Calculated properties

At the r²SCAN level, Cu$_2$GeSe$_2$Te in #44 (remark: without LO-TO splitting) shows a highest zone-center phonon frequency of 263 cm⁻¹.
At the PBEsol level, WRu$_2$Pd in #123 (remark: without LO-TO splitting) shows a highest zone-center phonon frequency of 228 cm⁻¹.
According to r2SCAN+D3(BJ)-ATM, CsScS$_2$O$_8$ in #164 (remark: without LO-TO splitting) has a highest zone-center phonon frequency of 1293 cm⁻¹.
According to PET-OMat-S (machine-learned potential), CaLaMg$_4$ in #44 (with the lattice vectors of CaLaIn$_4$) (remark: without LO-TO splitting) has a highest zone-center phonon frequency of 258 cm⁻¹.